Q: What does MACE-MPA-0 (machine-learned potential) give for Ag₂MgSiS₃Se [Cm]?
A: The bulk modulus is 52 GPa.

Q: What does DFT (r2SCAN) give for Ir₂MnAl [P4/mmm]?
A: The formation energy is -0.73 eV per atom.